Simulation summary

## LiH3O2 [C2/m], +0.75% biaxial strain in the (001) plane
r²SCAN+D4 results
hole eff. mass (directional harmonic avg.): 3.421 mₑ

## SnPbMg2Te4 [P2/m]
TASK results
hole eff. mass (directional harmonic avg.): 0.264 mₑ

## C24H14N2O2Te2 [P21/c]
DFT-PBEsol results
remark: doubtful
hole eff. mass (directional harmonic avg.): 4.285 mₑ

## MoW3Se4Te4 [Cm], +2% axial strain in the [100] direction
rev-vdW-DF2 results
remark: doubtful
hole eff. mass (directional harmonic avg.): 0.593 mₑ

## AuCs5O2Te [P4/mmm], -0.75% axial strain in the [001] direction
DFT-r2SCAN results
remark: doubtful
hole eff. mass (directional harmonic avg.): 1.865 mₑ

## C4H3F2N [Pbca], under 3 GPa
vdW-DF3-opt1 results
hole eff. mass (directional harmonic avg.): 1.740 mₑ

## Al3PAs2 [I-4m2]
LMBJ results
hole eff. mass (directional harmonic avg.): 0.338 mₑ

## Sc2Sr2O5 [P4/mmm], uniaxially strained by -3% along [100], zero transverse strain
DFT-r2SCAN results
remark: doubtful
hole eff. mass (directional harmonic avg.): 1.156 mₑ

## Mg2HfZrN4 [P2/m], -2% biaxial strain in the (001) plane
rev-vdW-DF2 results
hole eff. mass (directional harmonic avg.): 0.499 mₑ

## BeHgMg2Te4 [P3m1]
WC results
hole eff. mass (directional harmonic avg.): 0.228 mₑ

## Zn5MgS4Se2 [P3m1], under 4 GPa
BLYP results
hole eff. mass (directional harmonic avg.): 0.427 mₑ

## C3H6N10O3 [P1]
rVV10 results
hole eff. mass (directional harmonic avg.): 1.865 mₑ

## Mg2BaP2O8 [P-3]
TASK results
remark: doubtful
hole eff. mass (directional harmonic avg.): 7.285 mₑ

## Ag2TeI6 [R-3]
TASK results
remark: doubtful
hole eff. mass (directional harmonic avg.): 0.983 mₑ

## Al2In3P3Sb2 [Imm2], -1% axial strain in the [100] direction
DFT-PBEsol results
hole eff. mass (directional harmonic avg.): 0.139 mₑ
strain-induced change in total energy: 0.708 meV/atom
uniaxial stress (tension positive): -0.845 GPa

## Cs3K2AuBi2 [R-3m]
DFT-PBEsol results
remark: doubtful
hole eff. mass (directional harmonic avg.): 0.828 mₑ

## beta-Mg2P2O7 [C2/m]
DFT-PBEsol results
hole eff. mass (directional harmonic avg.): 2.180 mₑ
50th-percentile optical transition energy: 12.39 eV

## HgCdMgTe3 [C2221]
DFT-r2SCAN results
hole eff. mass (directional harmonic avg.): 0.246 mₑ
G_H: 13.82 GPa
VRH-averaged elastic modulus E: 37.12 GPa
Voigt-Reuss-Hill Poisson ratio ν_VRH: 0.343
polycrystalline P-wave velocity: 3.178 km/s

## Li4HF3 [Pm-3m], uniaxially strained by +1.5% along [111], zero transverse strain
WC results
hole eff. mass (directional harmonic avg.): 2.101 mₑ
strain-induced change in total energy: 0.833 meV/atom
uniaxial stress (tension positive): 2.080 GPa

## C12H14Cl4N4O2Pt [P-1], under 6 GPa
rVV10 results
remark: doubtful
hole eff. mass (directional harmonic avg.): 5.480 mₑ

## TiZr3O8 [P-43m]
r²SCAN-L results
remark: doubtful
hole eff. mass (directional harmonic avg.): 2.503 mₑ

## C7H7NO2S4 [P21/c]
rMS-RPBEl results
remark: doubtful
hole eff. mass (directional harmonic avg.): 4.945 mₑ

## Rb3SbO4 [Imm2]
DFT-PBEsol results
hole eff. mass (directional harmonic avg.): 3.420 mₑ

## Zn4As3P5 [P1]
DFT-r2SCAN results
hole eff. mass (directional harmonic avg.): 0.495 mₑ

## HgB2C8N8 [P-3m1], under 1.5 GPa
r²SCAN+rVV10 results
remark: doubtful
hole eff. mass (directional harmonic avg.): 3.905 mₑ

## C6H6N4O2 [P-1], biaxially strained by +3% in the (001) plane
rVV10 results
remark: doubtful
hole eff. mass (directional harmonic avg.): 4.331 mₑ

## La2BaO4 [Cmcm], +1.5% axial strain in the [100] direction
DFT-PBEsol results
remark: doubtful
hole eff. mass (directional harmonic avg.): 1.724 mₑ

## C28H24N2O4Te4 [P-1]
HSE06+D3 results
remark: doubtful
hole eff. mass (directional harmonic avg.): 2.131 mₑ

## Al4InAs4Sb [I-4m2]
DFT-PBEsol results
hole eff. mass (directional harmonic avg.): 0.173 mₑ
G_H: 33.70 GPa
VRH-averaged elastic modulus E: 86.09 GPa
C11: 116.9 GPa
C12: 28.12 GPa

## TiZr3S8 [P-43m]
r²SCAN-L results
remark: doubtful
hole eff. mass (directional harmonic avg.): 0.836 mₑ

## Li3AcBi2 [P-3m1]
DFT-r2SCAN results
hole eff. mass (directional harmonic avg.): 0.242 mₑ

## Cd3PbS4 [Pm]
TM results
remark: doubtful: it relaxed to a cell whose proportions differ from the given one's by over 8%
hole eff. mass (directional harmonic avg.): 0.994 mₑ
50th-percentile optical transition energy: 4.832 eV